TASK gives table salt (R3m, No. 160) (remark: doubtful) a harmonic average of the effective mass of holes over crystal directions of 3.096 m_e.